Formula; Symmetry; Method; Remark; Result
Ag4 O4 W1; I4/mmm, No. 139; DFT (LDA); -; "a 7.032 angstrom; unit cell dimension c 4.831 angstrom; mass density 9.445 g/cm3; ⟨dNN⟩ 2.077 angstrom"
Lu3TaO7; Cmmm; SevenNet-l3i5 (machine-learned potential); without LO-TO splitting; highest-frequency Γ mode without LO–TO splitting 785 1/cm